Simulation summary

## O dangling bond (backed by one Si) with added F near the interface of SiO2 on the polar faces of 4H-SiC, 3.3 Å into a-SiO₂ from interface 1 (a-SiO₂ on Si-face (0001) 4H-SiC)
HSE06 hybrid DFT results
remark: one site in one model; the passivant doesn't stay bonded at the defect; the defect moves or rebonds away from this site; its depth differs with its charge
integrated spin density in charge state -2: 0.00 μB
d(F–Si), shortest bond of the F atom, q = -2: 1.574 Å
IAO atomic charge of F for the defect in charge state -2: -0.51 e

## V_O + F near the interface of m-HfO₂(001) on amorphous SiO₂, 6.2 Å from interface 1 on the amorphous SiO₂ side
HSE06 hybrid DFT results
remark: one site in one model
integrated spin density in charge state +1: 0.00 μB
d(F–Si), shortest bond of the F atom, q = +1: 1.584 Å
IAO atomic charge of F for the defect in charge state +1: -0.54 e